{"compound": "Ba2Pt4CuIn3", "space_group": "P-4m2", "method": "DFT (r2SCAN)", "product of resistivity and electron mean free path along the least favourable axis [×10⁻¹⁶ Ω m²]": 33.0}
{"compound": "tetragonal CrFe₅Mn₂", "space_group": "I4/mmm", "method": "DFT (r2SCAN)", "product of resistivity and electron mean free path along the least favourable axis [×10⁻¹⁶ Ω m²]": 12.2, "current spin polarization [%]": 28}
{"compound": "orthorhombic In₃Ir₂Y₂Zr", "space_group": "Amm2", "method": "DFT (r2SCAN)", "product of resistivity and electron mean free path along the least favourable axis [×10⁻¹⁶ Ω m²]": 28.3}
{"compound": "rhombohedral Ag₂MgY₄Zn", "space_group": "R3̄m", "method": "DFT (r2SCAN)", "product of resistivity and electron mean free path along the least favourable axis [×10⁻¹⁶ Ω m²]": 14.8}
{"compound": "orthorhombic In₂Sn₂Y", "space_group": "Cmcm", "method": "DFT (r2SCAN)", "product of resistivity and electron mean free path along the least favourable axis [×10⁻¹⁶ Ω m²]": 23.1}
{"compound": "orthorhombic B₄CaRu", "space_group": "Cmmm", "method": "DFT (r2SCAN)", "product of resistivity and electron mean free path along the least favourable axis [×10⁻¹⁶ Ω m²]": 33.5}
{"compound": "monoclinic Au₅Ta", "space_group": "C2/m", "method": "DFT (r2SCAN)", "product of resistivity and electron mean free path along the least favourable axis [×10⁻¹⁶ Ω m²]": 25.9}
{"compound": "W3Mo", "space_group": "Cmcm", "method": "DFT (r2SCAN)", "product of resistivity and electron mean free path along the least favourable axis [×10⁻¹⁶ Ω m²]": 8.58}
{"compound": "monoclinic Cu₅Ge₂S₇", "space_group": "C2", "method": "DFT (r2SCAN)", "product of resistivity and electron mean free path along the least favourable axis [×10⁻¹⁶ Ω m²]": 52.3}
{"compound": "tetragonal Cu₃Pd₁₂Sn", "space_group": "P4/mmm", "method": "DFT (r2SCAN)", "product of resistivity and electron mean free path along the least favourable axis [×10⁻¹⁶ Ω m²]": 11.6}
{"compound": "monoclinic ordered Hf₀.₅Ti₀.₅Pd₂", "space_group": "C2/m", "method": "DFT (r2SCAN)", "product of resistivity and electron mean free path along the least favourable axis [×10⁻¹⁶ Ω m²]": 19.2}
{"compound": "orthorhombic HfPdPtRh", "space_group": "Pmmm", "method": "DFT (r2SCAN)", "product of resistivity and electron mean free path along the least favourable axis [×10⁻¹⁶ Ω m²]": 12.8}
{"compound": "tetragonal Ir₂SrTaZr", "space_group": "I4̄m2", "method": "DFT (r2SCAN)", "product of resistivity and electron mean free path along the least favourable axis [×10⁻¹⁶ Ω m²]": 22.9}
{"compound": "monoclinic AuLa₄SeTe₂", "space_group": "P2/m", "method": "r2SCAN+rVV10", "product of resistivity and electron mean free path along the least favourable axis [×10⁻¹⁶ Ω m²]": 42.9}
{"compound": "tetragonal Ir₅RuV₄", "space_group": "P4/mmm", "method": "DFT (r2SCAN)", "product of resistivity and electron mean free path along the least favourable axis [×10⁻¹⁶ Ω m²]": 12.1}
{"compound": "monoclinic Mn₈Nb₃Zr", "space_group": "Cm", "method": "DFT (r2SCAN)", "product of resistivity and electron mean free path along the least favourable axis [×10⁻¹⁶ Ω m²]": 36.2}
{"compound": "MnP3", "space_group": "Pnma", "method": "DFT (r2SCAN)", "product of resistivity and electron mean free path along the least favourable axis [×10⁻¹⁶ Ω m²]": 68.9}
{"compound": "Sc4PtCu2Al", "space_group": "R-3m", "method": "DFT (r2SCAN)", "product of resistivity and electron mean free path along the least favourable axis [×10⁻¹⁶ Ω m²]": 18.0}
{"compound": "orthorhombic AuCu₄Mn", "space_group": "Pmmm", "method": "DFT (r2SCAN)", "product of resistivity and electron mean free path along the least favourable axis [×10⁻¹⁶ Ω m²]": 22.1}
{"compound": "orthorhombic Co₅Ga₆Rh", "space_group": "Cmmm", "method": "DFT (r2SCAN)", "product of resistivity and electron mean free path along the least favourable axis [×10⁻¹⁶ Ω m²]": 29.0, "current spin polarization [%]": 10}
{"compound": "monoclinic Au₃Cu₂Zn₂", "space_group": "C2/m", "method": "DFT (r2SCAN)", "product of resistivity and electron mean free path along the least favourable axis [×10⁻¹⁶ Ω m²]": 12.4}
{"compound": "rhombohedral CCr₂Ru", "space_group": "R3m", "method": "DFT (r2SCAN)", "product of resistivity and electron mean free path along the least favourable axis [×10⁻¹⁶ Ω m²]": 21.5}
{"compound": "orthorhombic BaN₄NiPu₂", "space_group": "Cmcm", "method": "DFT (r2SCAN)", "product of resistivity and electron mean free path along the least favourable axis [×10⁻¹⁶ Ω m²]": 337, "current spin polarization [%]": 100}
{"compound": "ZrNiPd2", "space_group": "P4/mmm", "method": "DFT (r2SCAN)", "product of resistivity and electron mean free path along the least favourable axis [×10⁻¹⁶ Ω m²]": 44.8}